Simulation summary

dissociation of an isolated CoOCl molecule into CoO and Cl⁻ upon capture of a free electron by r2SCAN-D4//ωB97X-D3(BJ) (remark: not checked against measurements) -> thermodynamic threshold energy at 0 K 0.67 eV
gas-phase dissociative ionization e⁻ + ZnMe(dmp) → Zn(dmp)⁺ + CH3 + 2 e⁻, dmp: 3-dimethylaminopropyl by PBE0-D3(BJ)//ωB97X-D3(BJ) (remark: not checked against measurements) -> thermodynamic threshold energy at 0 K 8.73 eV
gas-phase dissociative ionization e⁻ + Mo(O)Me → MoO + CH3⁺ + 2 e⁻ by PBE0-D3(BJ)//ωB97X-D3(BJ) (remark: not checked against measurements) -> thermodynamic threshold energy at 0 K 12.79 eV
dissociative electron attachment to gas-phase ReO2(NH2) yielding ReO(NH2)⁻ + O by PBE0-D3(BJ)//ωB97X-D3(BJ) (remark: not checked against measurements; a ground state's spin is unsure) -> thermodynamic threshold energy at 0 K 5.76 eV
dissociation of an isolated HfCl3(NiPr2) molecule into HfCl2(NiPr2) and Cl⁻ upon capture of a free electron by ωB97M-V//ωB97X-D3(BJ) (remark: not checked against measurements) -> thermodynamic threshold energy at 0 K 1.83 eV
gas-phase dissociative ionization e⁻ + GaCl2(OtBu) → GaCl2 + OtBu⁺ (rearranged) + 2 e⁻ by PBE0-D3(BJ)//ωB97X-D3(BJ) (remark: not checked against measurements) -> thermodynamic threshold energy at 0 K 9.46 eV
gas-phase ion-pair dissociation e⁻ + SbOF3 → SbOF2⁺ + F⁻ + e⁻ by r2SCAN-D4//ωB97X-D3(BJ) (remark: not checked against measurements; a ground state's spin is unsure) -> thermodynamic threshold energy at 0 K 11.58 eV
dissociation of an isolated IrO2F molecule into IrOF and O⁻ upon capture of a free electron by PBE0-D3(BJ)//ωB97X-D3(BJ) (remark: not checked against measurements) -> thermodynamic threshold energy at 0 K 2.91 eV